Calculated properties

| Compound | Space group | System | Theory | Remark | Result |
|---|---|---|---|---|---|
| BePd3 | Cmcm, #63 | r²SCAN geometry, a < c < b setting | LAK | - | ballistic conductance per area (across the (001) plane) 0.547 ×10¹⁵ S/m²; ballistic conductance per area (across the (100) plane) 0.728 ×10¹⁵ S/m²; ballistic conductance per area (across the (010) plane) 0.585 ×10¹⁵ S/m²; ballistic conductance per area (across the (110) plane) 0.704 ×10¹⁵ S/m²; ballistic conductance per area (across the (101) plane) 0.693 ×10¹⁵ S/m²; ballistic conductance per area (across the (011) plane) 0.539 ×10¹⁵ S/m² |
| lone Ru adatom on the Sb-alloyed Co(0001) surface, with Sb in 25% of top-layer sites | - | - | transition-state theory on r2SCAN+rVV10 with RPBE's prefactor | not checked against measurements; the adatom is metastable, as it's lower once it enters or rearranges the surface; the added element's arrangement is assumed | rate per path of hopping in the easiest direction (25 °C) 410 s⁻¹; rate per path of hopping in the easiest direction (100 °C) 34000 s⁻¹; rate per path of hopping in the easiest direction (250 °C) 5.3e+06 s⁻¹; rate per path of hopping in the easiest direction (400 °C) 8.6e+07 s⁻¹ |
| amorphous HfO2 surface with an OH density of 6.7 nm⁻² | - | reaction [C2F3O2]* + HfCl4 → Cl* + [C2F3O2]HfCl3* at a full inhibitor layer of CF3COOH (bound by CF3COOH + OH* → C2O2F3* + H2O; 4.2 per nm²), less one molecule per cell,, 1.19 nm² surface unit cell | r2SCAN+rVV10 | an unconfirmed saddle; one patch of a glass that a learned potential made | reacting Hf-O distance at the transition state 2.30 Å; reacting Cl-Hf distance at the transition state (shorter of two) 2.67 Å; reacting Cl-Hf distance at the transition state (longer of two) 3.24 Å |
| amorphous SiO2 with 4.1 OH per nm² | - | tetrakis(dimethylamido)hafnium adsorbed on a full inhibitor layer of butyltrihydroxysilane (bound by Si(nBu)(OH)3 + H* → SiC4H11O2* + H2O; 2.8 per nm²), less one molecule per cell,, 1.45 nm² cell | ωB97M-V//r2SCAN+rVV10 | not checked against measurements; a better pose may have been missed; one patch of a glass that a learned potential made; the slab has a lower form | molecular adsorption energy (negative if bound) -1.26 eV |
| gas-phase oxidative addition of H2 to Ru(C6H6) to form RuH2(C6H6) | - | - | CCSD(T)//ωB97X-D3(BJ) (ωB97X-V for some structures) | the same calculation in ωB97M-V missed its lab check on activation energies; DFT didn't confirm the whole path; a large T1 diagnostic; its basis overbinds saddles with such heavy atoms, so the barrier is probably too low | transition-state enthalpy at 298 K (relative to the separated reactants, triplet path, step 2 of 2) -54.5 kJ/mol |
| Ga + Pt system (two neutral atoms in free space) | - | lowest-energy state found, zero impact parameter, as a function of c.m. collision energy | scalar-relativistic PBE0 | not checked against measurements; lacks spin-orbit coupling, which matters here | distance of closest approach (at 1 eV) 1.754 Å; distance of closest approach (at 3 eV) 1.692 Å; distance of closest approach (at 10 eV) 1.559 Å; distance of closest approach (at 30 eV) 1.375 Å; distance of closest approach (at 100 eV) 1.132 Å |
| CH3 adsorbed on CO-precovered Rh(111) with 9.9 CO per nm² | - | 1.01 nm² surface supercell | rev-vdW-DF2 | - | net Bader charge on the adsorbate 0.00 e; work function change on adsorption -0.22 eV; highest harmonic wavenumber of the adsorbate 3143 cm-1 |
| monoclinic ZrO2(001) hydroxylated to 7.5 bridged OH groups/nm² | - | O atom (in ClMoO2; bonded to Mo) of the adsorbed product of the step O-H* + MoO2Cl2 → O-MoO2Cl* + HCl, surface coverage 0.93 nm⁻² | r2SCAN on r2SCAN+rVV10 geometries | the product may have lower forms | Bader charge of O (ground state) -0.78 e; Bader charge of O (with the core hole, counting its charge) -0.51 e; adsorbate's gain of Bader electrons with the core hole (which overstates the charge transfer) 0.42 |
| transition state for diffusion of H into the stepped Mo(321) surface | - | the most weakly bound atom of an adsorbed layer of 14.4 H atoms/nm² (8 per cell), with the others left on the surface, between its most stable site up to 2.15 Å deep and that 2.15 to 4.3 Å deep | rev-vdW-DF2 | - | vibrational frequency of H in the fixed host (lower of two modes across the path) 1317 cm⁻¹; vibrational frequency of H in the fixed host (higher of two modes across the path) 2012 cm⁻¹ |
| prereaction complex for MoOCl4(g) + HOSiH2OSiH2OH(g) → MoO(OSiH2OSiH2OH)Cl3(g) + HCl(g) | - | singlet; second reactant: a molecular model of a pair of neighbouring silanols; surface modeled: silica | PBE0-D3(BJ)//ωB97X-D3(BJ) | not checked against measurements | enthalpy at 298 K relative to the separated reactants -64.4 kJ/mol |
| bare W(110) versus amorphous Si3N4 with 4.3 NH2 and 4.3 NH per nm² | - | initial uptake of MoCl5 after the inhibitor trichloro(propyl)silane (100 Pa; a full layer wherever it stays), precursor pressure of 10 Pa | transition-state theory on optB88-vdW//r2SCAN+rVV10 (no better than guessing on published processes) | r2SCAN+rVV10 missed its lab check on sticking probabilities; first steps on ideal surfaces, not a film's selectivity; one patch of a glass that a learned potential made; the slab has a lower form; this approach missed its lab check on selectivity; uptake on Si3N4 is rough; uptake on W(110) is rough | log10 of the uptake rate on W(110) over that on Si3N4 (250 °C) 17.1 |
| InGaZnO4 (amorphous, low density, 5.53 g/cm³) | - | O atom (bonded to 1 Ga and 2 Zn; 3.84 Å from the defect) at an O vacancy holding two H (charge +2; as one H on metal and a hydroxyl; the missing O was bonded to 2 In and 1 Zn; nearest metals In at 2.1 Å, In at 2.1 Å, Zn at 2.6 Å, Zn at 3.6 Å and Zn at 3.6 Å) | r²SCAN | not checked against measurements; a learned potential made the glass; without the cell's charged background, about 0.2 eV higher per unit of positive charge; with the core hole its sign may differ | initial-state O 1s binding-energy shift (relative to its element's mean in the defect-free film) -0.03 eV; initial-state O 1s binding-energy shift (relative to the same atom without the defect) 0.15 eV |
| Kr + Sn system (two neutral atoms in free space) | - | lowest-lying state found, classical elastic scattering, repulsive part of the interaction, vs. relative kinetic energy | scalar-relativistic CCSD(T) | not checked against measurements | momentum-transfer cross section (at 100 eV) 5.26 Å²; momentum-transfer cross section (at 300 eV) 3.22 Å²; momentum-transfer cross section (at 1000 eV) 1.79 Å²; momentum-transfer cross section (at 3000 eV) 0.933 Å² |
| gas-phase dissociation Si(vinyl)F3⁻ → SiF3 + C2H3⁻ | - | - | ωB97M-V//ωB97X-D3(BJ) | not checked against measurements; the ion is at best metastable; a dipole-bound anion wouldn't show in this basis | dissociation energy at 0 K 3.88 eV |
| bare Si(001)-2×1 in a supercell containing four dimers | - | reaction Si2H6(g) → Si2H5* + H* (dissociative adsorption) at the two atoms of one dimer (bare Si and bare Si), surface cell area 1.18 nm² | r2SCAN+rVV10 | this method missed its lab check on barriers | activation barrier (from the adsorbed state) 0.11 eV; transition-state energy (relative to the separated reactants) -0.45 eV; reverse barrier 2.09 eV; overall barrier (largest rise from any state to a later one) 0.11 eV |
| IrAl | Pm-3m | free-standing 0.57 nm diameter [110] nanowire, 8 atoms per repeat, as Al4Ir4 | PBEsol + non-self-consistent spin-orbit coupling on rescaled r2SCAN geometries | - | density of states at the Fermi level (broadened, with the Fermi level inside its gap) 0.237 states/(eV atom) |